DFT results

When CoNi₂Cu₂Al₅ (110) (#99) (8.2 Å film) is calculated with DFT (r2SCAN), the average DOS within approximately ±0.2 eV of the Fermi level is 0.354 states/eV per atom and the largest atomic spin magnetic moment is 1.206 Bohr magnetons.